formula  symmetry  system  method  remark  result
BiSb5Te9  -  two-dimensional (2D) nanosheet  DFT (PBE)  -  unit-cell edge length a 4.329 Å; unit-cell parameter b 22.54 Å; average nearest-neighbor distance 3.052 Å; out-of-plane distance between the outermost atoms 7.493 Å; minimum distance from Te to its nearest neighbors 2.995 Å; longest Te–neighbour distance in the first coordination sphere 3.255 Å
TiZrHfN3  I4mm, no. 107  -  r2SCAN meta-GGA  doubtful: it includes the strain energy of another functional's geometry  heat of formation -1.96 eV per atom
Ga2Al2SnO8  C2/m  +2% uniaxial strain along [001]  revPBE  -  hole effective mass (harmonic mean over directions) 2.775 m0; strain-induced change in total energy 2.906 meV per atom; applied uniaxial stress (σ > 0 for tension) 4.022 GPa
Hg2Cd4SSe5  P3m1, no. 156  -  PET-OMAD-S (machine-learned potential)  -  G_VRH 14.02 GPa; Hill Young's modulus E_H 38.57 GPa; C11 70.74 GPa; C12 44.99 GPa; C13 38.23 GPa; C33 82.32 GPa
Ni6FeCo  Fm-3m, no. 225  -  PET-OMat-S (machine-learned potential)  without LO-TO splitting  maximum zone-center phonon frequency (no LO-TO splitting) 296 cm-1
NbSrSbS6  P312, no. 149  -3% uniaxial strain along [0001]  DFT (PBEsol)  -  strain-induced change in total energy 1.805 meV per atom; applied uniaxial stress (σ > 0 for tension) -0.717 GPa
Li2AuF5  Cmcm  -  r²SCAN+D4+SOC  -  calculated min. direct gap 1.722 eV
RhCu3  Cmmm  -1.5% biaxial strain in the (001) plane  DFT (PBEsol)  -  lowest zone-center optical phonon frequency (negative if imaginary) 94.45 cm-1
HfZrSn2O6  Pmm2, no. 25  -  LAK  -  CBM effective mass 0.35 m0
WCrN2  P-6m2, no. 187  -  rSCAN  doubtful  net magnetization 0.43 μ_B/atom
Ge4SeTe3  C2/m, no. 12  -  r2SCAN meta-GGA  -  heat of formation -0.02 eV per atom
InCu2La  Fm-3m, no. 225  -1.5% uniaxial strain along [111]  DFT (PBEsol)  without LO-TO splitting  maximum zone-center phonon frequency (no LO-TO splitting) 156 cm-1
SnGeO4  P21/c, no. 14  +0.75% biaxial strain in the (100) plane  PET-OMat-S (machine-learned potential)  -  strain-induced change in total energy 1.146 meV per atom; mean in-plane normal stress in the tension-positive convention 2.152 GPa
2H-WSSe  -  +1% biaxial strain in the (0001) plane  optB88-vdW  -  hole effective mass (harmonic mean over directions) 0.753 m0; strain-induced change in total energy 2.884 meV per atom; mean in-plane normal stress in the tension-positive convention 2.395 GPa
Ba2AlTaO6  P4/mmm  -  HSEsol  -  calculated VBM–CBM gap 2.14 eV
CGeSi14  P-4m2, no. 115  -  vdW-DF  doubtful: it includes the strain energy of another functional's geometry  heat of formation 0.11 eV per atom